compound; space group; theory; result
trigonal Al5Ga3Te2Se3S3; No. 156; PBE+D3(BJ); "density 3.925 g/cm³; mean distance to the nearest neighbour 2.458 Å; lattice constant a 3.767 Å; lattice constant c 32.09 Å; mean distance from Ga to its 4 nearest neighbours 2.445 Å; mean distance from Al to its 4 nearest neighbours 2.502 Å"
In3Al2GaN6; Cm; DFT-PBEsol; "density 5.854 g/cm³; mean distance to the nearest neighbour 1.958 Å; lattice constant a 5.745 Å; lattice constant b 9.952 Å; lattice constant c 5.804 Å; β of the conventional cell 109.3 °"
HfSnO4; I41/amd; DFT-PBE; "density 7.490 g/cm³; mean distance to the nearest neighbour 1.984 Å; lattice constant a 6.828 Å; lattice constant c 6.870 Å; mean distance from Sn to its 4 nearest neighbours 1.956 Å"
TiCrFe2S4; P2/m; DFT-PBE; "density 4.838 g/cm³; mean distance to the nearest neighbour 2.421 Å; mean distance from Ti to its 6 nearest neighbours 2.463 Å; mean distance from Cr to its 6 nearest neighbours 2.424 Å"
monoclinic lanthanum tantalate; No. 13; DFT-PBEsol; "density 7.832 g/cm³; mean distance to the nearest neighbour 2.006 Å; lattice constant a 5.301 Å; lattice constant b 5.670 Å; lattice constant c 5.457 Å; β of the conventional cell 97.08 °"
monoclinic SiGe3P4Br4; No. 5; rev-vdW-DF2; "density 3.395 g/cm³; mean distance to the nearest neighbour 2.268 Å; lattice constant a 7.953 Å; lattice constant b 11.63 Å; lattice constant c 7.491 Å; β of the conventional cell 103.3 °"
tetragonal Fe5CoRhPd3; No. 99; DFT-PBE; "density 9.477 g/cm³; mean distance to the nearest neighbour 2.599 Å; lattice constant a 2.733 Å; lattice constant c 17.84 Å; mean distance from Co to its 12 nearest neighbours 2.549 Å; mean distance from Rh to its 12 nearest neighbours 2.663 Å"
tetragonal barium tellurate; No. 88; DFT-PBEsol; "density 5.468 g/cm³; mean distance to the nearest neighbour 1.987 Å; lattice constant a 5.672 Å; lattice constant c 12.42 Å"
CuNiSeS; P3m1; DFT-PBEsol; "density 5.834 g/cm³; mean distance to the nearest neighbour 2.241 Å; lattice constant a 3.673 Å; lattice constant c 17.05 Å; mean distance from S to its 4 nearest neighbours 2.242 Å; mean distance from Se to its 4 nearest neighbours 2.317 Å"
tetragonal Sr4HfTiNb2O12; No. 139; DFT-PBEsol; "density 6.159 g/cm³; mean distance to the nearest neighbour 2.149 Å; lattice constant a 5.663 Å; lattice constant c 16.05 Å; mean distance from Ti to its 6 nearest neighbours 1.965 Å; mean distance from Hf to its 6 nearest neighbours 2.046 Å"
orthorhombic LaRe2SiC; No. 63; DFT-PBE; "density 11.04 g/cm³; mean distance to the nearest neighbour 2.248 Å; lattice constant a 4.085 Å; lattice constant b 11.00 Å; lattice constant c 7.382 Å; mean distance from La to its 4 nearest neighbours 2.793 Å"
cubic B4P3N; No. 215; DFT-PBE; "density 3.052 g/cm³; mean distance to the nearest neighbour 1.796 Å; lattice constant a 4.339 Å; mean distance from N to its 4 nearest neighbours 1.708 Å; mean distance from P to its 4 nearest neighbours 1.943 Å"
cubic CdHg3Te4; No. 215; DFT-PBEsol; "density 7.363 g/cm³; mean distance to the nearest neighbour 2.818 Å; lattice constant a 6.512 Å; mean distance from Hg to its 4 nearest neighbours 2.821 Å; mean distance from Cd to its 4 nearest neighbours 2.815 Å"
monoclinic In4Al2PAs5; No. 8; DFT-PBEsol; "density 4.922 g/cm³; mean distance to the nearest neighbour 2.524 Å; lattice constant a 18.22 Å; lattice constant b 4.186 Å; lattice constant c 8.352 Å; β of the conventional cell 103.3 °"
cubic Al3InSb4; No. 221; DFT-PBEsol; "density 5.827 g/cm³; mean distance to the nearest neighbour 2.897 Å; lattice constant a 5.795 Å; mean distance from In to its 6 nearest neighbours 2.897 Å; mean distance from Al to its 6 nearest neighbours 2.897 Å"
MoWO6; P4/mmm; DFT-PBE; "density 5.590 g/cm³; mean distance to the nearest neighbour 1.909 Å; mean distance from W to its 6 nearest neighbours 1.912 Å; mean distance from Mo to its 6 nearest neighbours 1.909 Å"